Task: estimate the DFT-r2SCAN result for Cu at an interstitial site (Cu(i)) in monoclinic hafnia (P21/c, #14) (q = +1).
Answer: net Bader charge of one oxygen atom located 3.3 Å from the centre of the defect -1.30 e and net Bader charge of one hafnium atom located 3.3 Å from the centre of the defect 2.67 e